{"compound": "As5Se46Te49 glass", "method": "r²SCAN+rVV10", "remark": "a learned potential made the glass", "mean Born effective charge of arsenic [e]": 1.86, "mean Born effective charge of selenium [e]": -0.85, "mean Born effective charge of tellurium [e]": 0.65}
{"compound": "Si0.92B0.08O1.96 glass", "method": "r²SCAN+rVV10", "remark": "a learned potential made the glass; the cells have voids; this method failed its lab check; its conductivities tend to be low", "Allen-Feldman thermal conductivity at 300 K [W m-1 K-1]": 0.928, "coefficient of thermal diffusivity at 300 K [mm²/s]": 0.579}
{"compound": "Ge9S7Te84 glass", "method": "r²SCAN+rVV10", "remark": "a learned potential made the glass; this method failed its lab check; its conductivities tend to be low", "Allen–Feldman κ at 100 K [W m-1 K-1]": 0.125, "Allen–Feldman κ at 150 K [W m-1 K-1]": 0.130, "Allen–Feldman κ at 200 K [W m-1 K-1]": 0.131, "Allen–Feldman κ at 250 K [W m-1 K-1]": 0.132, "Allen–Feldman κ at 400 K [W m-1 K-1]": 0.133, "Allen–Feldman κ at 500 K [W m-1 K-1]": 0.133}
{"compound": "Nb0.2857O0.7143 glass", "system": "point defect Ta_Nb, mean across sites", "method": "HSE06 hybrid DFT", "remark": "this method failed its lab check; a learned potential made the glass; the carrier often lies away from the defect", "charge-state transition level (0/−1) referenced to the VBM [eV]": 3.98, "charge-state transition level (0/−1) under the CBM [eV]": 0.34, "charge-state transition level (−1/−2) referenced to the VBM [eV]": 3.97, "charge-state transition level (−1/−2) under the CBM [eV]": 0.35, "charge-state transition level (0/−2) referenced to the VBM [eV]": 3.97, "charge-state transition level (0/−2) under the CBM [eV]": 0.34}
{"compound": "Si0.68Al0.18Ca0.14OxNy glass (N/(N+O) = 0.25)", "method": "r²SCAN+rVV10", "remark": "a learned potential made the glass", "minimum thermal conductivity κ_min at 300 K from the Cahill model [W m-1 K-1]": 1.3, "Cahill–Pohl κ_min(T → ∞) [W m-1 K-1]": 1.6, "longitudinal acoustic velocity [km/s]": 7.35, "shear-wave velocity VS [km/s]": 4.15}
{"compound": "Zn0.56Sn0.44O1.44 glass", "method": "r²SCAN+rVV10", "remark": "a learned potential made the glass", "density [g/cm^3]": 6.145, "E [GPa]": 109.650, "average cation coordination": 4.976, "average bond length [Å]": 2.031, "E_form [eV/atom]": -1.668}
{"compound": "Ge36Sb18Se31Si15 glass", "method": "r²SCAN+rVV10", "remark": "a learned potential made the glass", "density [g/cm^3]": 4.69}
{"compound": "Si0.3636N0.1818O0.4545 glass", "system": "point defect Ga_Si", "method": "HSE06 hybrid DFT", "remark": "this method failed its lab check in oxides; a learned potential made the glass; HSE06 spreads holes too much in silica; the carrier often lies away from the defect", "σ of ε(0/-1) − E_VBM over sites [eV]": 0.35}
{"compound": "Hf0.79Y0.21OxNy glass (N/(N+O) = 0.44)", "method": "r²SCAN with HSE06's shift", "remark": "a learned potential made the glass", "calculated optical gap E_opt from Tauc extrapolation [eV]": 3.372, "index of refraction (n) for 633 nm light": 2.380}
{"compound": "amorphous Hf44Zr38Y18 oxide", "method": "r²SCAN+rVV10", "remark": "a learned potential made the glass", "isochoric specific heat capacity from harmonic phonons at 500 K [J/(g K)]": 0.408, "isochoric specific heat capacity from harmonic phonons at 600 K [J/(g K)]": 0.421}
{"compound": "SnO2-SiO2-In2O3 glass (32.3 mol% SiO2 and 7.5 mol% In2O3, balance SnO2)", "method": "r²SCAN+rVV10", "remark": "a learned potential made the glass; this method failed its lab check; its conductivities tend to be low", "Allen–Feldman κ at 600 K [W m-1 K-1]": 0.734}
{"compound": "Si0.81H0.19 glass (mass density 2.246 g cm⁻³)", "method": "r²SCAN+rVV10", "remark": "a learned potential made the glass; this method failed its lab check; its conductivities tend to be low", "Allen–Feldman κ at 600 K [W m-1 K-1]": 0.669}